Calculated properties

## villiaumite (sodium fluoride), biaxial ε∥ = +3%, (111) plane
DFT (PBEsol) results
remark: doubtful
lowest zone-centre optic mode frequency (negative when imaginary): 222.8 1/cm

## TaAu in Cmcm, No. 63, in the unit cell of TaPt
EAM (force field) results
lowest zone-centre optic mode frequency (negative when imaginary): -35.49 1/cm

## Zr3Mo in Immm
EAM (force field) results
lowest zone-centre optic mode frequency (negative when imaginary): -69.06 1/cm

## SnSe (tin monoselenide) in P3m1, No. 156, (0001) biaxial strain, ε∥ = +2.4%, ε⊥ = 0
rVV10 results
remark: doubtful: it relaxed to a cell whose proportions differ from the given one's by over 8%
lowest zone-centre optic mode frequency (negative when imaginary): 124.1 1/cm

## NiAl4Ga in P4/mmm, No. 123, in the unit cell of NiAl4Si
r2SCAN meta-GGA results
lowest zone-centre optic mode frequency (negative when imaginary): 156.8 1/cm

## Hg2GeSiAs4 in I-4, -1% uniaxial strain along [001]
DFT (PBEsol) results
lowest zone-centre optic mode frequency (negative when imaginary): 23.38 1/cm

## PbMgC2O6 in R-3, No. 148
PET-OMat-S (machine-learned potential) results
lowest zone-centre optic mode frequency (negative when imaginary): 80.65 1/cm

## Sn2GeSi5 in P3m1, No. 156, biaxial ε∥ = -1.6%, (0001) plane
r2SCAN meta-GGA results
lowest zone-centre optic mode frequency (negative when imaginary): 49.01 1/cm

## epsilon-titanium monoxide, biaxial ε∥ = +1.5%, (0001) plane
r2SCAN meta-GGA results
lowest zone-centre optic mode frequency (negative when imaginary): 251.7 1/cm

## Ga3VO7 in R3m
GFN1-xTB (tight binding) results
lowest zone-centre optic mode frequency (negative when imaginary): 67.86 1/cm

## LuAg2 in I4/mmm, No. 139
DFT (PBEsol) results
lowest zone-centre optic mode frequency (negative when imaginary): 119.5 1/cm
ρab (phonon-limited, 300 K): 7.340 μΩ·cm
phonon contribution to the c-axis resistivity at 300 K: 7.604 μΩ·cm
electron-phonon interaction constant lambda: 0.146
mean free path of electrons at 300 K: 22.97 nm

## cubic manganese hexafluorozirconate, biaxial ε∥ = -1%, (001) plane
PET-OMat-S (machine-learned potential) results
lowest zone-centre optic mode frequency (negative when imaginary): -48.57 1/cm

## AgNi7 in P4/mmm, No. 123
DFT (PBEsol) results
lowest zone-centre optic mode frequency (negative when imaginary): 77.37 1/cm

## Cs2YbCl4 in I4/mmm, at 3 GPa
DFT (PBEsol) results
lowest zone-centre optic mode frequency (negative when imaginary): 45.62 1/cm

## HfNbMoN3 in P312, No. 149
DFT (PBEsol) results
lowest zone-centre optic mode frequency (negative when imaginary): 145.4 1/cm
ρab (phonon-limited, 300 K): 19.55 μΩ·cm
phonon contribution to the c-axis resistivity at 300 K: 29.33 μΩ·cm
electron-phonon interaction constant lambda: 0.180
mean free path of electrons at 300 K: 16.11 nm

## Ta5Fe in P4/mmm, No. 123, (100) biaxial strain, ε∥ = +2.4%, ε⊥ = 0
EAM (force field) results
lowest zone-centre optic mode frequency (negative when imaginary): 63.93 1/cm

## YAuO2 in R-3m, No. 166
DFT-LDA results
lowest zone-centre optic mode frequency (negative when imaginary): 93.88 1/cm

## CuPd2Sn in Fm-3m, No. 225
PBEsol+D3(BJ)-ATM results
lowest zone-centre optic mode frequency (negative when imaginary): 137.5 1/cm

## CuGeBiTe in R3m, No. 160
DFT (PBEsol) results
lowest zone-centre optic mode frequency (negative when imaginary): 32.40 1/cm

## Fe4Ir in I4/m, No. 87, uniaxially strained by +1% along [110]
SevenNet-0 (machine-learned potential) results
lowest zone-centre optic mode frequency (negative when imaginary): 112.0 1/cm

## MgZn2In2Se6 in P1, +1% biaxial strain in the (100) plane
HSE06 hybrid DFT results
lowest zone-centre optic mode frequency (negative when imaginary): 47.62 1/cm

## HfIrCu in Cmcm, -0.8% biaxial strain in the (010) plane
HSE06 hybrid DFT results
lowest zone-centre optic mode frequency (negative when imaginary): 83.46 1/cm

## L12 HfIr3
MACE-MPA-0 (machine-learned potential) results
lowest zone-centre optic mode frequency (negative when imaginary): 102.6 1/cm

## InGa4PAs4 in R3m, +1.5% biaxial strain in the (0001) plane
r2SCAN meta-GGA results
lowest zone-centre optic mode frequency (negative when imaginary): 40.30 1/cm

## BaCd2O3 in Immm
r2SCAN meta-GGA results
lowest zone-centre optic mode frequency (negative when imaginary): -171.0 1/cm

## AlTe in Fm-3m, +1.5% uniaxial strain along [001]
r2SCAN meta-GGA results
lowest zone-centre optic mode frequency (negative when imaginary): 76.66 1/cm

## D03 Fe3Ge, +2.4% [111] uniaxial strain, lateral dimensions fixed
DFT (PBEsol) results
lowest zone-centre optic mode frequency (negative when imaginary): 199.7 1/cm

## PtSi2 in Fm-3m, No. 225
GAM results
lowest zone-centre optic mode frequency (negative when imaginary): 284.1 1/cm

## Ag2ZnSiS4 in Pmn2_1, No. 31, (001) biaxial strain, ε∥ = +2%, ε⊥ = 0
r2SCAN meta-GGA results
lowest zone-centre optic mode frequency (negative when imaginary): 35.80 1/cm
relative permittivity εr (electronic contribution, averaged over directions): 5.716
orientationally averaged refractive index in the long-wavelength limit: 2.391

## MgZnSe2 in R3m
DFT (PBEsol) results
lowest zone-centre optic mode frequency (negative when imaginary): 50.71 1/cm
relative permittivity εr (electronic contribution, averaged over directions): 6.038
orientation-averaged phonon thermal conductivity at 300 K: 11.40 W/mK
κL (⊥ c, 300 K): 11.84 W/mK
c-axis lattice thermal conductivity at 300 K: 10.53 W/mK
lattice thermal conductivity (κxx + κyy + κzz)/3 at 300 K with one isotope per element: 11.96 W/mK

## K2InBiCl6 in R3, No. 146
SevenNet-l3i5 (machine-learned potential) results
lowest zone-centre optic mode frequency (negative when imaginary): 40.56 1/cm

## Pt in R-3m
PET-OMat-S (machine-learned potential) results
lowest zone-centre optic mode frequency (negative when imaginary): 37.31 1/cm